Calculated properties

A surface Ru atom (bonded to 9 Ru, and to F of the adsorbate; level with the adsorbate-free surface's top heavy atom) beside intact adsorbed CH3F on clean Ru(0001) surface (surface concentration Γ = 0.99 nm⁻²) was studied in PBEsol ΔSCF on r2SCAN+rVV10 geometries (remark: its lab check passed, but had no case like this), where its Ru 3d5/2 core-level binding energy relative to E$_F$ (calibrated against one experimental peak) equals 279.76 eV and its ΔBE(Ru 3d5/2) vs. the substrate peak equals -0.23 eV.

Within RPBE ΔSCF on r2SCAN+rVV10 geometries, a surface Ru atom (bonded to H, 6 Al and 4 Ru, and to Si of the adsorbate; 0.2 Å above the adsorbate-free surface's top heavy atom) beside reacted SiH(NMe2)3 (split into C6H18N3Si (on Ru) and H (on Ru)) on bare RuAl(110) (coverage 1.00 per nm²) (remark: its lab check passed, but had no case like this; its calibration, in a metal, may not carry over; other products may be lower) is found to have a Ru 3d5/2 core-level binding energy relative to E$_F$ (calibrated against one experimental peak) of 278.99 eV.